We ran DFT-PBEsol on the (1 0 1) surface plane of Ti₂Ru₃Ga (P4/mmm) (11.5 Å slab) and found that its specific surface energy is 2.98 J m-2.
When the (112̄0) surface plane of Mg₂Cd₃SeTe₄ (R3m) (4.5 Å slab) is calculated with DFT-PBEsol, the specific surface energy is 0.27 J m-2.
We ran DFT (r2SCAN) on the (3 1 1) surface plane of L12 Pt₃Ag (Pm3̄m) (7.1 Å slab) and found that its specific surface energy is 1.81 J m-2.
We ran DFT (r2SCAN) on the (1 0 0) surface plane of Mg₃Ir₂Cu (Cmmm) (8.6 Å slab) and found that its specific surface energy is 1.56 J m-2.
When the (1 0 0) surface plane of FePt₈ (I4/mmm) (8.3 Å slab) is calculated with DFT (r2SCAN), the specific surface energy is 2.24 J m-2.
When the (101̄1) surface plane of corundum-type vanadium(III) oxide (R3̄c) (6.0 Å slab) is calculated with HISS (remark: doubtful: it includes the strain energy of another functional's geometry), the specific surface energy is 2.06 J m-2.
We ran SevenNet-l3i5 (machine-learned potential) on the (1 1 0) surface plane of ScV₂ (I4/mmm) (6.7 Å slab) and found that its specific surface energy is 1.58 J m-2.
We ran DFT-PBEsol on the (0 0 1) surface plane of VW₄Si₁₀ (Fmmm) (11.3 Å slab) and found that its specific surface energy is 2.59 J m-2.
When the (10-11) surface of hcp Al (P63/mmc) (10.9 Å film) is calculated with CHGNet 0.3.0 (machine-learned potential), the specific surface energy is 0.44 J m-2. In the lab, Al (Fm-3m) shows a mean surface energy of 0.98 J/m² (solid-vapor surface).
We ran DFT-PBEsol on the (1 1 0) surface plane of Ca₅AuZn₄ (P4/mmm) (7.6 Å slab) and found that its specific surface energy is 0.77 J m-2.
When the (100) surface of Au2Cu8Si (C2/m) (12.7 Å film) is calculated with hybrid DFT (HSE06) (remark: doubtful: it includes the strain energy of another functional's geometry), the specific surface energy is 1.30 J m-2.
We ran hybrid DFT (HSE06) on the (110) surface of ThAu2In (Fm-3m) (12.5 Å film) (remark: doubtful: it includes the strain energy of another functional's geometry) and found that its specific surface energy is 1.06 J m-2.
We ran DFT (r2SCAN) on the (11-20) surface of CsCrSe2 (R-3m) (9.6 Å film) and found that its specific surface energy is 0.39 J m-2.
When the (1 1 0) surface plane of YbHg (Pm3̄m) (13.0 Å slab) is calculated with DFT-PBEsol, the specific surface energy is 0.88 J m-2.
We ran DFT-PBEsol on the (0 1 0) surface plane of TaWMo₃ (Cm) (4.5 Å slab) and found that its specific surface energy is 3.11 J m-2.
When the (10-10) surface of LaPdCd (P-62m) (19.8 Å film) is calculated with vdW-DF-cx (remark: doubtful: it includes the strain energy of another functional's geometry), the specific surface energy is 1.45 J m-2.
When the (112̄0) surface plane of In₂PAs (P6̄m2) (9.7 Å slab) is calculated with DFT (r2SCAN), the specific surface energy is 0.58 J m-2.
When the (112̄0) surface plane of Pt₂NiSi₄ (R3̄m) (7.5 Å slab) is calculated with HISS (remark: doubtful: it includes the strain energy of another functional's geometry), the specific surface energy is 1.42 J m-2.
When the (1 0 0) surface plane of MnZn₂N₃ (Cmc2₁) (14.1 Å slab) is calculated with WC (remark: not the ground state; doubtful: it includes the strain energy of another functional's geometry), the specific surface energy is 1.28 J m-2.
When the (100) surface of Nb3Ge2 (P4/mbm) (3.4 Å film) is calculated with DFT-PBEsol, the specific surface energy is 2.49 J m-2.
When the (112̄0) surface plane of HgZn₂S₂Se (P3m1) (4.0 Å slab) is calculated with PET-MAD-S 1.6+D3(BJ) (machine-learned potential), the specific surface energy is 0.42 J m-2.
When the (1 0 0) surface plane of KPdH (Cmcm) (8.2 Å slab) is calculated with MACE-MPA-0 (machine-learned potential), the specific surface energy is 0.32 J m-2.
We ran LDA+SOC on the (1 1 0) surface plane of UNi₂In (Fm3̄m) (4.5 Å slab) (remark: doubtful: it includes the strain energy of another functional's geometry) and found that its specific surface energy is 1.64 J m-2.
When the (101̄1) surface plane of AlB2-type magnesium diboride (8.5 Å slab) is calculated with HSEsol (remark: doubtful: it includes the strain energy of another functional's geometry), the specific surface energy is 2.06 J m-2.